compound; space group; case; theory; result
SnMoHf; I4/mmm; -; BLYP; cell volume per atom 22 Å^3/atom
Ga7P2As4Sb; R3m; on the lattice of In7P2As4Sb; r²SCAN+D3(BJ); calculated band gap 0.0 eV